Simulation summary

compound  space group  method  maximum atom-resolved spin moment [μ_B]
Cs2MnSnTe4  Fddd  HISS  4.599